beta-gallium oxide, Ni_Ga, charge 0, spin 1/2, on the Ga site with 6 O at a mean 2.00 Å, about C1 symmetry, nucleus: O with 2 Ga at 1.85 to 1.96 Å and 1 Ni at 1.91 Å, 1.91 Å from the atom with the most spin by r2SCAN on HSE06 geometries (remark: in a test radical the isotropic part was over 25% off the all-electron value) => isotropic hyperfine parameter a for ¹⁷O -17.4 MHz, axial component of the ¹⁷O hyperfine tensor, (A∥ − A_iso)/2 1.39 MHz